formula & system & theory & remark & Zn 2p core-level shift (CLS) from the mean Zn binding energy in the pristine film [eV] \\
\hline
amorphous InGaZnO4 of low density (5.53 g/cm³) & Zn atom (neighbours O at 1.92, 1.92, 1.92 and 2.27 Å; nearest metal Ga at 3.09 Å; 2.8 Å from the defect) at interstitial H (charge +1; as a hydroxyl; nearest metals In at 2.6 Å, In at 2.6 Å, Zn at 2.8 Å, Ga at 3.0 Å and Ga at 3.0 Å) & r2SCAN ΔSCF & not checked against measurements; a learned potential made the glass; without the cell's charged background, about 0.2 eV higher per unit of positive charge & 0.41 \\